Simulation summary

We ran r2SCAN with semicore states on an In atom (bonded to 6 O at 2.17 to 2.23 Å) in amorphous indium-zinc oxide (5:1 In:Zn) (defect-free quenched configuration #3) (remark: such values missed their lab check, which had only other elements; a learned potential made the glass) and found that its nuclear quadrupole interaction constant C_Q(¹¹⁵In) is 98 MHz.
When an In atom (bonded to 6 O; 3.71 Å from the defect) at an O vacancy holding two H (charge 0; as two H on metals; the missing O was bonded to 2 In and 2 Zn; nearest metals In at 2.2 Å, In at 2.2 Å, Zn at 2.4 Å, Zn at 3.1 Å and Zn at 3.1 Å) in amorphous In-Ga-Zn oxide (In:Ga:Zn = 2:1:3) is calculated with r²SCAN (remark: such values missed their lab check, which had only other elements; a learned potential made the glass; the sign means little, as η is near 1), the nuclear quadrupole interaction constant C_Q(¹¹⁵In) is -228 MHz and the quadrupolar asymmetry parameter ηQ is 0.90.
We ran HSE06 on r2SCAN geometries on an In atom (bonded to 5 O; 3.72 Å from the defect) at an O vacancy holding two H (charge +2; as one H on metal and a hydroxyl; the missing O was bonded to 4 In; nearest metals In at 1.9 Å, In at 2.0 Å, In at 2.4 Å, In at 2.6 Å and In at 3.3 Å) in amorphous indium-zinc oxide (2:1 In:Zn) (remark: such values missed their lab check, which had only other elements; a learned potential made the glass; includes a lasting rearrangement of the glass) and found that its nuclear quadrupole interaction constant C_Q(¹¹⁵In) is -183 MHz.
When an In atom (bonded to 6 O; to 5 O without the defect; 2.69 Å from the defect) at interstitial H (charge -1; as a hydroxyl; nearest metals Zn at 2.5 Å, In at 2.5 Å, In at 2.7 Å, In at 2.8 Å and In at 3.0 Å) in In-Ga-Zn oxide (amorphous, 4:1:1 metal atomic ratio) is calculated with r²SCAN (remark: such values missed their lab check, which had only other elements; a learned potential made the glass; metals trap two of the electrons, and in HSE06 such forms are almost never as stable as charge +1; includes a lasting rearrangement of the glass), the nuclear quadrupole interaction constant C_Q(¹¹⁵In) is -162 MHz and the quadrupolar asymmetry parameter ηQ is 0.74.